Simulation summary

Q: What does r²SCAN+rVV10 give for Ba4Bi2P in C2/m?
A: The C44 is 22.2 GPa, the C55 is 20.5 GPa, the C66 is 20.6 GPa, the C15 is 2.1 GPa, the C25 is -2.6 GPa and the C35 is 0.5 GPa.

Q: What does r²SCAN+rVV10 give for C16H12Cl2O3 in Cc?
A: The average QTAIM charge of C is 0.15 e, the average QTAIM charge of H is 0.13 e, the average QTAIM charge of O is -1.18 e and the average QTAIM charge of Cl is -0.23 e.